We ran HSE06 on r2SCAN geometries on interstitial Ba in a-SiCN:H with 39 at.% H (mean over cells' lowest sites) (remark: not checked against measurements; the glass is a bond-switching model) and found that its (2+/0) defect level above the top of the valence band is 2.14 eV.